{"compound": "Sc3C", "space_group": "#166", "system": "v(Sc) (q = 0) (3-fold site), 36-atom host supercell", "method": "LDA", "electronic density of states near the Fermi level (within about 0.4 eV) [states/eV per atom]": 1.190}